First-principles data

With transition-state theory on rev-vdW-DF2//r2SCAN+rVV10, we obtain for the reaction O-H* + InMe3 → O-InMe2* + CH4 (InMe3 = trimethylindium) at a full inhibitor layer of aniline (bound by aniline + OH* → C6H6N* + H2O; 4.2 per nm²) on amorphous HfO2 with 6.7 OH per nm² (1.19 nm² cell, gas at 10 Pa) (remark: not checked against measurements; one patch of a glass that a learned potential made; with estimated vibrations) an Arrhenius activation energy at 250 °C, relative to the adsorbed state of 1.42 eV, a log k (base 10, k in s⁻¹) for the surface reaction from the adsorbed state at 250 °C of -4.5, a log k$_b$ (base 10, backward reaction, s⁻¹) at 250 °C of -5.7 and a log10 of the fraction of impinging molecules that react at 250 °C of -16.7. Calculations on the reaction Co(CO)2* + H2 → Co(CO)(H2)* + CO on TiN(111), with a full layer of O in the places of the next N, and H on one O in three, carrying the product of O-H* + CoCp(CO)2 → O-Co(CO)2* + CpH (0.93 nm² cell, gas at 10 Pa) with transition-state theory on optB88-vdW//r2SCAN+rVV10 (remark: not checked against measurements; includes a rearrangement of the surface; the precursor's own reaction is doubtful) yield an Arrhenius activation energy at 250 °C, relative to the adsorbed state of 1.08 eV and a log k (base 10, k in s⁻¹) for the surface reaction from the adsorbed state at 250 °C of 2.3. Calculations on the reaction Ru(PhEt)(Et-chd) → Ru(PhEt)* + Et-chd (with further changes of bonds; Ru(PhEt)(Et-chd) = (1-ethyl-1,4-cyclohexadiene)(ethylbenzene)ruthenium) on α-cristobalite SiO$_2$(101) surface with 4.9 Si-H groups per nm² (1.63 nm² supercell, gas pressure 10 Pa) with transition-state theory on ωB97M-V//r2SCAN+rVV10 (remark: r2SCAN+rVV10 missed its lab check on sticking probabilities; a lower path may exist; an upper limit; from a constrained structure, not a true saddle; with estimated vibrations) yield an Arrhenius activation energy at 250 °C, relative to the adsorbed state of 1.43 eV, a log k (base 10, k in s⁻¹) for the surface reaction from the adsorbed state at 250 °C of -0.4 and a log10 of the fraction of impinging molecules that react at 250 °C of -11.9.